formula  symmetry  functional  remark  energy of mixing from Cs2Li2TiTe4 and Cs2Ag2TiTe4 in the C222 structure [meV/atom]
monoclinic Ag$_{3}$Cs$_{4}$LiTe$_{8}$Ti$_{2}$  No. 5  r²SCAN  doubtful: it includes the strain energy of another functional's geometry  0.414